When CsRb2PdF5 (P4/mbm) is calculated with r2SCAN, the mean atomic volume is 20.3 Å3/atom.
We ran r2SCAN+rVV10 on Cs2IrCl4F2 (C2/m) and found that its splitting between the top valence band and the next same-spin band is 0.20 eV.
When Ca2Rh4Ga3Sn (P-4m2) is calculated with r2SCAN, the elastic tensor component C11 is 147 GPa, the elastic tensor component C12 is 79.5 GPa, the elastic tensor component C13 is 100 GPa, the elastic tensor component C33 is 144 GPa, the elastic tensor component C44 is 21.2 GPa and the elastic tensor component C66 is 37.9 GPa.
When Ta3O6N (Cm) is calculated with HSE06, the theoretical smallest direct gap is 3.73 eV, the theoretical electronic band gap E_g with SOC included is 3.34 eV and the theoretical smallest direct gap including spin–orbit coupling (SOC) is 3.71 eV.
When LiCdScF6 (P-31c) is calculated with r2SCAN shifted to the HSE06 gap, the optical absorption edge at 1 μm⁻¹ (direct transitions only) is 8.15 eV, the theoretical absorption onset energy minus bandgap is 0.45 eV, the optical absorption edge at 10 μm⁻¹ (direct transitions only) is 8.46 eV, the direct-transition absorption coefficient α(589 nm) is 0.00 per μm and the theoretical maximum power conversion efficiency of a 0.5 μm thick solar cell from direct absorption is 0.0 %.
When Ba5(O2)(PO4)3 (P63/m) is calculated with r2SCAN, the splitting between the top valence band and the next same-spin band is 0.39 eV.
When SrCaMg2Sn2 (P-3m1) is calculated with r2SCAN, the ρλ figure of merit along the worst transport axis is 74.6 ×10⁻¹⁶ Ω m².
We ran r2SCAN+U+rVV10 on Co(SO4)2 (C2/m) and found that its splitting between the top valence band and the next same-spin band is 0.05 eV.
We ran r2SCAN+U on TlFeF4 (C2/c) and found that its G is 18.0 GPa, its Young's modulus (Y) is 46.6 GPa, its Poisson's ratio σ is 0.29, its crystallographic density D_x is 6.17 g cm⁻³, its bulk modulus B is 36.9 GPa and its universal anisotropic index is 5.9.
When Fr3Ca2I7 (I4/mmm) is calculated with r2SCAN+rVV10, the distance between the nearest calcium and iodine atoms is 3.05 Å and the distance between the nearest francium and iodine atoms is 3.85 Å.
We ran r2SCAN+rVV10 on NH4NO3 (P-421m) and found that its electron effective mass is 2.40 m_0.
When LuAsP4 (P21/m) is calculated with r2SCAN, the mean net atomic charge of Lu from Bader analysis is 1.83 e, the mean net atomic charge of As from Bader analysis is -0.36 e and the mean net atomic charge of P from Bader analysis is -0.37 e.
When LiTa3O8 (Pmma) is calculated with r2SCAN, the electric field gradient V_zz at Li is 0.16 ×10²¹ V/m², the η of the EFG at Li is 0.92, the magnitude of the Li quadrupole coupling constant is 0.155 MHz and the highest-frequency Li NQR line is 0.088 MHz.
We ran r2SCAN on Ca2LuTaO6 (P21/c) and found that its electron effective mass is 1.10 m_0.
We ran HSE06 on C11H11ClN2O (P21) and found that its theoretical electronic band gap is 3.61 eV.
We ran r2SCAN+rVV10 on K5AuAs2 (P63/mmc) and found that its electron effective mass is 0.28 m_0.